DFT results

Compound, Symmetry, System, Theory, Remark, Result
FNa3Te, Pm-3m, at 6 GPa, AM05, -, calculated E_gap 2.91 eV
AgAuTi4, P4/mmm, -, DFT-PBEsol, -, "near-Fermi-level density of states (DOS, window half-width ≈ 0.2 eV) 0.592 states/eV per atom; Hill shear modulus 52.26 GPa; Young's modulus E in the Hill approximation 139.0 GPa; C11 211.4 GPa; C12 65.49 GPa; C13 127.2 GPa"
B3N2P, I-4m2, +3% uniaxial strain along [100], HSE06@PBE, -, calculated direct band gap 2.326 eV
GaNTi2, R-3m, +2.25% shear strain between [1-100] and [0001], DFT-HSE06, -, calculated E_gap 0.00 eV
Al3Pt, P6_3/mmc, -, r2SCAN+rVV10, -, "near-Fermi-level density of states (DOS, window half-width ≈ 0.2 eV) 0.392 states/eV per atom"
Pb4Pd3Pt, Pm, -, GAM, doubtful: it includes the strain energy of another functional's geometry, heat of formation -0.03 eV atom⁻¹
Cd2Ge2AsP3, C2, -, HISS, -, conduction-band effective mass 0.11 m₀
Hf3N, P6_322, -, DFT-PBEsol, -, volume per atom 17.0 Å3/atom
BaCa2P2, P-3m1, +1.5% uniaxial strain along [11-20], DFT-r2SCAN, -, ⟨ε_⊥⟩ -0.473 %
HgSSeZn, R3m, -, DFT-PBEsol, -, calculated direct band gap 0.171 eV
chalcopyrite silver aluminium diselenide, -, -, DFT-r2SCAN, without LO-TO splitting, highest phonon wavenumber at q = 0 (without LO–TO splitting) 360 1/cm
CuZn3, I4/mmm, -, PET-MAD-S 1.6 (machine-learned potential), -, volume per atom 13.2 Å3/atom
In2Ni3Se2 shandite, -, -0.75% biaxial strain in the (11-20) plane, DFT-r2SCAN, -, "near-Fermi-level density of states (DOS, window half-width ≈ 0.2 eV) 0.502 states/eV per atom; energy relative to the unstrained structure 0.814 meV/atom; average in-plane stress (tensile positive) -1.033 GPa"
Mg4ZnCdS6, C2/m, at 10 GPa, DFT-PBEsol, -, volume per atom 15.9 Å3/atom
As2CsMg4P, P4/mmm, at 1.5 GPa, DFT-HSE06, -, calculated E_gap 1.84 eV
La3Tl3Se2STe3, Cm, -, DFT-PBEsol, -, polycrystalline longitudinal sound velocity 2.943 km s⁻¹; S-wave velocity of the polycrystalline material 1.641 km s⁻¹; Θ_D (elastic) 169.7 K